DSH gives KBiTi2O6 (space group R3) a strong-absorption onset (α = 10 μm⁻¹) of 5.418 eV, a 589 nm reflectivity of 14.70 %, a refractive index at 589 nm of 2.244, an imaginary refractive index (589 nm) of 0.000, a refractive index at 193 nm of 3.205 and an imaginary refractive index (193 nm) of 1.494. DD-RSH-CAM predicts that HgBrI (space group Cmc21) (at 4 GPa) has a strong-absorption onset (α = 10 μm⁻¹) of 3.134 eV, a 589 nm reflectivity of 21.04 %, a refractive index at 589 nm of 2.695, an imaginary refractive index (589 nm) of 0.000, a refractive index at 193 nm of 2.525 and an imaginary refractive index (193 nm) of 0.920.